Calculated properties

Au3In on Si(110)
functional: r²SCAN
interface energy: 0.45 J/m²

Bi/AlGaAs₂ (001) interface
functional: r²SCAN
interface energy: 0.70 J/m²